{"formula": "hexagonal ClCs₆IO₂", "sg": "P6̄m2", "xc": "SevenNet-l3i5 (machine-learned potential)", "ΔHf [eV/atom]": -1.3}
{"formula": "hexagonal AsBrW", "sg": "P6₃mc", "xc": "optB88-vdW", "remark": "doubtful: it includes the strain energy of another functional's geometry", "ΔHf [eV/atom]": -0.1}
{"formula": "WC-type TeZr", "xc": "DFT-PBE", "ΔHf [eV/atom]": -0.9}
{"formula": "orthorhombic Mo₇Ti", "sg": "Cmmm", "xc": "PET-OMAD-S (machine-learned potential)", "ΔHf [eV/atom]": -0.1}